According to PET-OMat-S (machine-learned potential), V5CuFe4 in P4/mmm (remark: doubtful: it relaxed to a cell whose proportions differ from the given one's by over 8%) has a heat of formation of -0.06 eV per atom.

At the r2SCAN+rVV10 level, Mn2RhN in P-6m2 (remark: doubtful: it includes the strain energy of another functional's geometry) shows a heat of formation of -0.12 eV per atom.

According to HSE06, BeMnS2 in I-42d (remark: doubtful: it includes the strain energy of another functional's geometry) has a heat of formation of -1.14 eV per atom.

At the PBE+U level, Cs2CuCo3F12 in R-3m shows a heat of formation of -2.43 eV per atom.